Simulation summary

crystal; symmetry; method; remark; result
BaO2 (001) covered by Ca3Ti2O7 (100); -; r2SCAN+rVV10; -; "ideal work of separation 1.39 J m⁻²; smallest cross-interface atomic separation 2.25 Å; dipole-induced potential shift at the interface -0.430 eV"
Hf3N2; Immm; r2SCAN+rVV10; -; K0 219 GPa
InF3 (11-20) covered by Ta (100); -; r2SCAN+rVV10; -; "smallest cross-interface atomic separation 2.04 Å; dipole-induced potential shift at the interface -2.46 eV"
HfSc5N5; C2/m; r2SCAN; -; mean atomic volume 12.5 A^3/atom
MoO3 (100) covered by CuSe2 (010); -; r2SCAN+rVV10; -; "smallest cross-interface atomic separation 2.98 Å; dipole-induced potential shift at the interface -1.36 eV"
Ba (110) on W2C (111); -; r2SCAN+rVV10; -; "ideal work of separation 2.18 J m⁻²; work of adhesion (capped at twice the metal surface energy) 0.798 J m⁻²; contact angle 0 deg; interlayer distance at the interface 1.94 Å"
perovskite CaSnO3 (001) covered by GaAs (110); -; r2SCAN+rVV10; -; "ideal work of separation 1.32 J m⁻²; smallest cross-interface atomic separation 1.96 Å; dipole-induced potential shift at the interface 1.16 eV"
ErAs (100) covered by TiN (100); -; r2SCAN+rVV10; -; "ideal work of separation 0.930 J m⁻²; smallest cross-interface atomic separation 2.67 Å; work function difference (TiN minus ErAs) -1.23 eV"
Pt (110)/NaO (10-10); -; r2SCAN+rVV10 with HSE06 band edges; this method failed a lab check: a barrier's change between two metals on one substrate; "barrier height ΦBn 2.82 eV; barrier height ΦBp 1.16 eV"
SrCl2 (111)/CsICl2 (12-32) heterojunction; -; r2SCAN+rVV10 with HSE06 band edges; -; "valence band lineup (SrCl2 measured from CsICl2) -1.13 eV; conduction band lineup (SrCl2 measured from CsICl2) 2.31 eV"
Fm-3m NbN(100) on Pm-3m TiRu(100), fit 2; -; r2SCAN+rVV10; -; "ideal work of separation 2.94 J m⁻²; smallest cross-interface atomic separation 2.27 Å; work function difference (NbN minus TiRu) -0.612 eV"
P63/mmc Na3Sb(0001) on R-3m CaCN2(01-12); -; r2SCAN+rVV10 with HSE06 band edges; -; "valence band lineup (Na3Sb measured from CaCN2) 2.13 eV; conduction band lineup (Na3Sb measured from CaCN2) -1.84 eV"
Fm-3m NaCl(100) on R-3m Sr2NI(11-20), fit 2; -; r2SCAN+rVV10; -; "ideal work of separation 0.373 J m⁻²; smallest cross-interface atomic separation 2.48 Å; dipole-induced potential shift at the interface 0.191 eV"
Cr (110) on CaWO4 (001); -; r2SCAN+rVV10 with HSE06 band edges; -; barrier height ΦBn 1.15 eV
LiF (100) covered by Ba3SnO (100); -; r2SCAN+rVV10; -; "smallest cross-interface atomic separation 2.95 Å; dipole-induced potential shift at the interface 0.362 eV"
P63/mmc Cr2AlC(0001) on P63mc AlN(11-20); -; r2SCAN+rVV10; this method failed a lab check: work of separation; ideal work of separation 2.93 J m⁻²
GaSb (110) covered by Ti2AlN (10-10); -; r2SCAN+rVV10; -; "smallest cross-interface atomic separation 2.54 Å; dipole-induced potential shift at the interface -0.399 eV"
triclinic HfZrO4 (001) [baddeleyite (001)] covered by TiO2 (112) [I41/amd]; -; r2SCAN+rVV10; -; "ideal work of separation 2.33 J m⁻²; smallest cross-interface atomic separation 1.92 Å; dipole-induced potential shift at the interface 0.399 eV"
cubic CdS (110)/GaSb (110) heterojunction; -; r2SCAN+rVV10 with HSE06 band edges; -; "valence band lineup (CdS measured from GaSb) -1.93 eV; conduction band lineup (CdS measured from GaSb) -0.434 eV"
Ta4CN; P312; r2SCAN+rVV10; -; DFT (r2SCAN+rVV10) work of adhesion to the copper (111) surface 4.60 J m⁻²
Fm-3m Pt(111) on Pm-3n Nb3Au(111); -; r2SCAN+rVV10; -; "ideal work of separation 5.26 J m⁻²; smallest cross-interface atomic separation 2.54 Å; work function difference (Pt minus Nb3Au) 1.87 eV"
Rh (001) on rutile-type SiO2 (110); -; r2SCAN+rVV10; -; interlayer distance at the interface 1.90 Å
hexagonal BN (0001)/cubic CdS (111)A heterojunction, lattice match 2; -; r2SCAN+rVV10 with HSE06 band edges; -; "valence band lineup (BN measured from CdS) -0.855 eV; conduction band lineup (BN measured from CdS) 2.55 eV"
GdNbO4 (110) covered by SnO2 (100); -; r2SCAN+rVV10; -; "ideal work of separation 1.39 J m⁻²; smallest cross-interface atomic separation 2.04 Å; dipole-induced potential shift at the interface 2.13 eV"